When La5YIn2N2 (space group I4/mmm) is calculated with PBEsol, the frequency of the lowest Γ-point optical mode (negative values denote imaginary frequencies) is 38.92 cm^-1.
We ran PBEsol on Zr2VCr (space group R-3m) and found that its net magnetization is 0.37 Bohr magnetons per atom.
We ran HSE06+D3(BJ) on vanadium ditelluride (VTe2) (space group P-3m1) (+3.6% shear strain between [1-100] and [0001]) and found that its net magnetization is 0.48 Bohr magnetons per atom.
When La3TaO7 (space group Cmcm) (on the lattice of Y3TaO7) is calculated with HSEsol, the calculated smallest direct gap is 5.316 eV. When unstrained La3TaO7 (orthorhombic weberite, Cmcm) is measured, the band gap is 4.6 eV.
We ran PBEsol on GaAl2BP4 (space group P3m1) (+1.5% biaxial strain in the (0001) plane) and found that its strain-induced change in total energy is 4.856 meV atom⁻¹ and its average in-plane stress (σxx + σyy)/2 (tensile > 0) is 2.889 GPa.
We ran PET-OMat-S (machine-learned potential) on Lu2SnSe (space group R-3m) (remark: without LO-TO splitting) and found that its highest-frequency Γ mode without LO–TO splitting is 164 cm^-1.
When cobalt digermanide (CoGe2) (space group I4/mcm) is calculated with r2SCAN, the ρλ product along [001] is 17.24 10⁻¹⁶ Ω m².
When RhNiCu6 (space group P4/mmm) is calculated with PET-OMat-S (machine-learned potential), the incompressibility is 163 GPa.